First-principles data

Formula  Symmetry  System  Theory  Result
Ni6AuCu2Sn3  Immm  -  PBEsol  length of lattice vector a 4.021 angstrom; length of lattice vector b 6.576 angstrom; lattice parameter c 12.08 angstrom; ρ<sub>calc</sub> 10.73 g/cc; average distance from each atom to its closest neighbor 2.546 angstrom; shortest Cu–neighbor distance in the first coordination shell 2.553 angstrom
CdZn5S6  R3m  +2% uniaxial strain along [0001]  PBEsol  mean lateral strain ε<sub>lat</sub> -0.525 %
NbV<sub>2</sub>W<sub>3</sub>  Cmmm  -  PBEsol  volume 15.2 Å3/atom
Ru<sub>3</sub>Al  Fm-3m  under an applied pressure of 12 GPa  PBEsol  length of lattice vector a 5.928 angstrom; ρ<sub>calc</sub> 10.53 g/cc; average distance from each atom to its closest neighbor 2.567 angstrom; ⟨d<sub>NN</sub>⟩ (Ru site, 8-fold coordination) 2.567 angstrom